DFT results

compound & symmetry & method & B_0 [GPa] \\
\hline
trigonal Ca3Al7Si5 & P31m, no. 157 & r2SCAN & 62 \\
orthorhombic Si6Se & Cmcm, no. 63 & r²SCAN+rVV10 & 57 \\
tetragonal KGd3MgHfO8 & P-421m, no. 113 & r2SCAN & 113 \\
hexagonal Sm3Sc2Pt3 & P63/mcm, no. 193 & r2SCAN & 81 \\
Mn2FeN3 & P63/mmc & r2SCAN & 181 \\
tetragonal GdBi3O6 & P-4, no. 81 & r2SCAN & 37 \\
tetragonal Ti3Ge & I-4, no. 82 & r2SCAN & 127 \\
rhombohedral MgNiO2 & R-3m, no. 166 & r²SCAN+U & 189 \\
rhombohedral K4YSb3Te8 & R-3m, no. 166 & r²SCAN+rVV10 & 33 \\
tetragonal Rb2MgAlGe2 & P-4m2, no. 115 & PBEsol & 17 \\
rhombohedral Co6GeSi & R-3m, no. 166 & r2SCAN & 212 \\
Li2Ni2Ga3 & C2/m & r2SCAN & 95 \\
orthorhombic zirconium tetrachloride & P21212, no. 18 & r²SCAN+rVV10 & 20 \\
trigonal Li2ThI6 & P-31m, no. 162 & r²SCAN+rVV10 & 21 \\
orthorhombic MoPo2O7 & Pmn21, no. 31 & r²SCAN+rVV10 & 33 \\
monoclinic InAlO3 & C2/m, no. 12 & r2SCAN & 163 \\
tetragonal Al2IrO6 & P42/mnm, no. 136 & r2SCAN & 244 \\
orthorhombic PbSc2S4 & Cmcm, no. 63 & r2SCAN & 70 \\
tetragonal CdIn4As4Te & I-4, no. 82 & r²SCAN+rVV10 & 55 \\
trigonal beryllium chromate & P3121, no. 152 & r²SCAN+rVV10 & 29 \\
monoclinic GeMoO4 & P21/c, no. 14 & r²SCAN+U & 244 \\
orthorhombic AcRu2Ge2 & Pnma, no. 62 & r2SCAN & 120 \\
In2GaN3 & Cm & r2SCAN & 157 \\
trigonal TmMgScCS2 & P3m1, no. 156 & r2SCAN & 110 \\